DFT results

| crystal | theory | density [g/cm³] | energy above competing phases [meV/atom] | cohesive energy [eV/atom] | experiment |
|---|---|---|---|---|---|
| alpha-Y2Si2O7 | DFT (r2SCAN) | 4.37 | 7 | 6.90 | density = 4.18 g/cm³ (α, theoretical (X-ray) density) |